PET-MAD-S 1.6 (machine-learned potential) gives Ta in Im-3m (+0.5% biaxial strain in the (111) plane) an energy difference ΔE with respect to the unstrained lattice of 0.578 meV atom⁻¹ and a ⟨σ_∥⟩ (tension positive) of 0.999 GPa. PET-OMat-S (machine-learned potential) gives Sr2InBi5 in Cmmm (+4.5% shear strain between [100] and [010]) an energy difference ΔE with respect to the unstrained lattice of 3.148 meV atom⁻¹ and a tangential stress of 0.701 GPa. MACE-MPA-0 (machine-learned potential) gives FeCo₄Ga₃ in No. 166 ((0001) in-plane biaxial strain of -3%, no out-of-plane cell relaxation) an energy difference ΔE with respect to the unstrained lattice of 35.26 meV atom⁻¹ and a ⟨σ_∥⟩ (tension positive) of -17.28 GPa. PET-OMat-S (machine-learned potential) predicts that BaSrTiRuO₆ in No. 216 (+1.5% uniaxial strain parallel to [111]) has an energy difference ΔE with respect to the unstrained lattice of 2.014 meV atom⁻¹ and a uniaxial stress (+ tensile, − compressive) of 3.377 GPa. PET-MAD-S 1.6+D3(BJ) (machine-learned potential) predicts that Zr₂SnSSe₅ in No. 8 ((001) in-plane biaxial strain of +1.6%) has an energy difference ΔE with respect to the unstrained lattice of 3.213 meV atom⁻¹ and a ⟨σ_∥⟩ (tension positive) of 1.362 GPa. PET-MAD-S 1.6 (machine-learned potential) gives Ba3Sn5 in Cmcm (+2% biaxial strain in the (001) plane) an energy difference ΔE with respect to the unstrained lattice of 4.942 meV atom⁻¹ and a ⟨σ_∥⟩ (tension positive) of 1.060 GPa. PET-MAD-S 1.6 (machine-learned potential) gives Ba₃Y₄O₉ in No. 146 ((0001) in-plane biaxial strain of +2.4%, no out-of-plane cell relaxation) (remark: doubtful) an energy difference ΔE with respect to the unstrained lattice of 14.98 meV atom⁻¹ and a ⟨σ_∥⟩ (tension positive) of 5.553 GPa. PET-OMat-S (machine-learned potential) predicts that SiSn in No. 8 ((001) in-plane biaxial strain of -1.5%) has an energy difference ΔE with respect to the unstrained lattice of 4.334 meV atom⁻¹ and a ⟨σ_∥⟩ (tension positive) of -1.564 GPa. r²SCAN predicts that Na3TaF8 in C2/c (-1% biaxial strain in the (100) plane) has an energy difference ΔE with respect to the unstrained lattice of 0.920 meV atom⁻¹ and a ⟨σ_∥⟩ (tension positive) of -0.830 GPa. GGA-PBEsol predicts that a 2D slab of SnZnSe₂ (in-plane strain: +2.4%, biaxial) has an energy difference ΔE with respect to the unstrained lattice of 8.526 meV atom⁻¹ and a mean normal membrane stress (tension positive) of 1.714 N/m. MACE-MPA-0 (machine-learned potential) gives RuIr in No. 164 ((0001) in-plane biaxial strain of -3%) an energy difference ΔE with respect to the unstrained lattice of 73.28 meV atom⁻¹ and a ⟨σ_∥⟩ (tension positive) of -29.42 GPa. MACE-MPA-0 (machine-learned potential) gives MnCo₄Pt in No. 10 (+4.5% axial strain along [100] at fixed cross-section) an energy difference ΔE with respect to the unstrained lattice of 25.43 meV atom⁻¹ and a uniaxial stress (+ tensile, − compressive) of 13.58 GPa. r²SCAN gives NiCuAl₄ in No. 156 ((101̄0) in-plane biaxial strain of -1%) (remark: doubtful) an energy difference ΔE with respect to the unstrained lattice of 1.883 meV atom⁻¹. EAM (force field) gives W₅Mo₇ in No. 10 ((001) in-plane biaxial strain of +2%) an energy difference ΔE with respect to the unstrained lattice of 19.10 meV atom⁻¹ and a ⟨σ_∥⟩ (tension positive) of 9.481 GPa. r²SCAN gives 6H-zinc sulfide ((101̄0) in-plane biaxial strain of +1%) an energy difference ΔE with respect to the unstrained lattice of 1.508 meV atom⁻¹ and a ⟨σ_∥⟩ (tension positive) of 1.413 GPa. rev-vdW-DF2 gives In₃GaTeSe₃ in No. 160 (-2.4% uniaxial strain parallel to [112̄0]) an energy difference ΔE with respect to the unstrained lattice of 2.990 meV atom⁻¹ and a uniaxial stress (+ tensile, − compressive) of -1.310 GPa.